Calculated properties

According to DFT (r2SCAN), WC-type tantalum(III) nitride (at a pressure of 12 GPa) has a ΔV/V0 of -3.076 %.
At the DFT (PBEsol) level, rhombohedral CaCN₂ (calcium carbodiimide) (R3̄m) (at a pressure of 6 GPa) shows a ΔV/V0 of -7.137 %.
At the DFT (PBEsol) level, rhombohedral perovskite lanthanum aluminium oxide (at a pressure of 3 GPa) shows a ΔV/V0 of -1.470 %.
At the DFT (PBEsol) level, Ti₂InC MAX phase (at a pressure of 10 GPa) shows a ΔV/V0 of -6.031 %.
According to DFT (PBEsol), AlB2-type titanium diboride (P6/mmm) (at a pressure of 3 GPa) has a ΔV/V0 of -1.109 %.
According to DFT (PBEsol), β-AgI (P63mc) (at 2 GPa) has a ΔV/V0 of -4.992 %.
At the DFT (PBEsol) level, delafossite silver indium oxide (R3̄m) (at a pressure of 10 GPa) shows a ΔV/V0 of -7.005 %.
At the DFT (PBEsol) level, rhombohedral Y₂C (yttrium hypocarbide) (R3̄m) (at a pressure of 1.5 GPa) shows a ΔV/V0 of -2.317 %.